First-principles data

Within revTPSS, Ag2In2TeS3 [C2, monoclinic] (remark: doubtful: it includes the strain energy of another functional's geometry) is found to have an energy of formation of -0.28 eV/atom.
Ga8S8TeSe3 [Pmm2, orthorhombic] was studied in PBEsol, where its energy of formation equals -0.62 eV/atom.
Within PBEsol, CaYS2 [P63/mmc, hexagonal] is found to have an energy of formation of -2.13 eV/atom.
Mg4Zr3TiO12 [P-1, triclinic] was studied in HSE06, where its energy of formation equals -3.11 eV/atom.
W2Pt3Pd [Pmm2, orthorhombic] was studied in mBEEF (remark: doubtful: it includes the strain energy of another functional's geometry), where its energy of formation equals -0.33 eV/atom.
Al4NP3 [Cm] was studied in PBEsol, where its energy of formation equals -0.63 eV/atom.
Within HSE06, Ba4TeI4 [C2/m, monoclinic] (remark: doubtful: it includes the strain energy of another functional's geometry) is found to have an energy of formation of -1.83 eV/atom.
Within PBEsol, Ca2IrRhZn4 [Amm2, orthorhombic] is found to have an energy of formation of -0.34 eV/atom.
B19 TiAu was studied in SCAN+rVV10 (remark: doubtful: it includes the strain energy of another functional's geometry), where its energy of formation equals -0.67 eV/atom.
SrCa3Zn4O8 [Pm, monoclinic] was studied in MACE-MPA-0 (machine-learned potential), where its energy of formation equals -2.26 eV/atom.
LaAu3 [P63/mmc, hexagonal] was studied in PBEsol, where its energy of formation equals -0.64 eV/atom.
Within MACE-MPA-0 (machine-learned potential), Ag5CuAu2 [Pmm2, orthorhombic] is found to have an energy of formation of 0.00 eV/atom.
Within r²SCAN, Y4Co3NiSn2 [Cm] is found to have an energy of formation of -0.45 eV/atom.
Within SOGGA, Co3Ni2Si10 [I4/mmm, tetragonal] is found to have an energy of formation of -0.63 eV/atom.
Within rVV10, h-WO3 [P63/mcm, hexagonal] (remark: doubtful: it includes the strain energy of another functional's geometry) is found to have an energy of formation of -2.28 eV/atom. Experiment gives WO3 (P21/c) a formation enthalpy of -201.45 kcal/mol (298 K, yellow form).
CaNi4Sn6 [I-42m, tetragonal] was studied in HSE06 (remark: doubtful: it includes the strain energy of another functional's geometry), where its energy of formation equals -0.30 eV/atom.